According to rev-vdW-DF2//r2SCAN+rVV10, the reaction Ru(PhEt)(Et-chd) → Ru(PhEt)* + Et-chd (Ru(PhEt)(Et-chd) = (1-ethyl-1,4-cyclohexadiene)(ethylbenzene)ruthenium) at a full inhibitor layer of acetic acid (bound by AcOH + OH* → C2H3O2* + H2O; 3.4 per nm²), less one molecule per cell, on a-SiO₂ with an OH site density of 4.1 sites/nm² (A = 1.45 nm² per cell) (remark: not checked against measurements; from a constrained structure, not a true saddle; one patch of a glass that a learned potential made; the constraint may raise the top; the slab has a lower form; the true top may be higher) has a transition-state energy (relative to the separated reactants) of 1.99 eV and a shift of the transition-state energy by the inhibitor (inhibited less uninhibited surface, each at its best site) of 1.58 eV.